We ran PBEsol (partly with r²SCAN force constants) + T-matrix and Boltzmann transport on Mo on C's site in C [Fd-3m] (charge +2, Mo relaxed off the site, no free-carrier scattering, 1e20 defects/cm³) (remark: the same calculation in r2SCAN missed its lab check on dopants that give free carriers; from a small supercell, whose images affect the defect strongly) and found that its κ<sub>L</sub> (300 K, defect mass perturbation only) is 557 W/m·K and its phonon thermal conductivity at 300 K with defect-induced force-constant changes but no mass difference is 698 W/m·K.
We ran r²SCAN + T-matrix and Boltzmann transport on a Zn<sub>Ga</sub> center in alpha-Ga<sub>2</sub>O<sub>3</sub> (charge +1, 2 unpaired electrons, no free-carrier scattering, 1e20 defects/cm³, averaged over directions) (remark: this method missed its lab check on dopants that give free carriers; the defect's scattering is probably a little low; leaves out scattering by the defect's spin or reorientation; the change in the bonds probably reaches beyond the atoms calculated; sensitive to a small gap between the defect's levels) and found that its lattice thermal conductivity at 300 K with a boundary scattering length of 20 nm is 5.59 W/m·K, its lattice thermal conductivity at 300 K with a boundary scattering length of 100 nm is 8.59 W/m·K and its lattice thermal conductivity at 300 K with a boundary scattering length of 1000 nm is 12.7 W/m·K.
When vanadium at the Zn position in zinc indium gallium oxide ZnInGaO<sub>4</sub> [R3m, rhombohedral] (ordered model, charge +1, 2 unpaired electrons, no free-carrier scattering, averaged over directions) is calculated with HSE06 (partly with r²SCAN force constants) + T-matrix and Boltzmann transport (remark: the same calculation in r2SCAN missed its lab check on dopants that give free carriers; the defect's scattering is probably a little low; leaves out scattering by the defect's spin or reorientation; the real, disordered material conducts heat much less well), the κ<sub>L</sub> at 300 K with 1 × 10¹⁷ defects/cm³ is 24.6 W/m·K, the 300 K lattice thermal conductivity at a defect density of 1E18 cm-3 is 24.6 W/m·K, the phononic thermal conductivity at 300 K with 1 × 10¹⁹ defects per cubic centimetre is 24.5 W/m·K, the lattice thermal conductivity (LTC) with 1 × 10^20 defects/cm^3 at T = 300 K is 23.4 W/m·K and the phonon thermal conductivity at 300 K and a defect density of 1 × 10²¹ cm⁻³ is 18.5 W/m·K.